According to r2SCAN+rVV10, a PbZr0.5Ti0.5O3(001) thin-film capacitor (polar tetragonal P4mm phase) with Ni-terminated NiAl(001) electrodes at zero bias (short circuit) (16 cation planes thick, ending in (Zr,Ti)O2 below and PbO above, ordered alloy, CsCl-type NiAl strained to fit the film, abrupt single-domain model, polarized toward the top interface, at the interface that the polarization points toward) (remark: not checked against measurements) has a number of contacts per unit area between film O and electrode Ni atoms of 3.1 per nm², a d_min(O_film–Ni_electrode) of 2.17 angstrom, an average O(film)–Ni(electrode) bond length of 2.17 angstrom, a number of contacts per unit area between film Pb and electrode Ni atoms of 18.9 per nm², a d_min(Pb_film–Ni_electrode) of 2.46 angstrom and an average Pb(film)–Ni(electrode) bond length of 2.95 angstrom.